DFT results

monoclinic MoSn2S6 [No. 12], -3.6% (001) biaxial strain by rev-vdW-DF2 → density of states within about 0.2 eV of the Fermi energy 0.415 states/eV per atom, electron spin polarization in an energy window around E_F 31.27 %, largest local magnetic moment (spin contribution) 0.482 μB, strain energy 19.08 meV/atom, mean in-plane stress σ_∥ (positive = tensile) -4.207 GPa